DFT results

TaVRu2 [P4/mmm], (110) surface, 4.1 Å film by PBEsol → avg. NN distance rNN 2.511 angstrom, height difference between the highest and lowest nuclei in the film 2.101 angstrom, minimum atomic pair distance r_min 2.470 angstrom
BP(11-20) [R-3m, No. 166], 6.4 Å slab by PBE → avg. NN distance rNN 1.805 angstrom, height difference between the highest and lowest nuclei in the film 5.173 angstrom, minimum atomic pair distance r_min 1.659 angstrom
NiCu2Al(11-20) [P3m1, No. 156], 5.3 Å slab by PBE → avg. NN distance rNN 2.424 angstrom, height difference between the highest and lowest nuclei in the film 4.265 angstrom, minimum atomic pair distance r_min 2.342 angstrom
tetragonal WSi2(001), 3.9 Å slab by PBEsol → avg. NN distance rNN 2.517 angstrom, height difference between the highest and lowest nuclei in the film 2.483 angstrom, minimum atomic pair distance r_min 2.483 angstrom
YLuO3(11-20) [P3m1, No. 156], 3.6 Å slab by PBEsol → avg. NN distance rNN 2.072 angstrom, height difference between the highest and lowest nuclei in the film 2.194 angstrom, minimum atomic pair distance r_min 2.039 angstrom
YN, (001)-oriented film, thickness ≈ 7 Å, In substituted for the outermost Y by PBEsol → avg. NN distance rNN 2.364 angstrom, separation of the outermost nuclei along the surface normal 4.752 angstrom, distance from a substituted site to the nearest host atom in the film 2.352 angstrom
ZrGeO4(010) [Cmmm, No. 65], 13.5 Å slab by PBE → avg. NN distance rNN 1.947 angstrom, height difference between the highest and lowest nuclei in the film 12.87 angstrom, minimum atomic pair distance r_min 1.860 angstrom
NiCuAl2(110) [P4/mmm, No. 123], 6.1 Å slab by PBEsol → avg. NN distance rNN 2.465 angstrom, height difference between the highest and lowest nuclei in the film 4.228 angstrom, minimum atomic pair distance r_min 2.383 angstrom